DFT results

Calculations on the reaction Ru(dmbd)(CO)3 → RuC9H10O3* (in which its C bonds to the surface's N; Ru(dmbd)(CO)3 = tricarbonyl(2,3-dimethylbutadiene)ruthenium) on bare TiN(100) (1.16 nm² cell, gas at 10 Pa) with transition-state theory on r2SCAN+rVV10 (remark: this method missed its lab check on sticking probabilities) yield a log10(A / s⁻¹) for the reaction from the adsorbed state at 250 °C of 13.1 and a log10 of the surface reaction rate constant relative to the adsorbed state, k in s⁻¹, T = 250 °C of 6.4.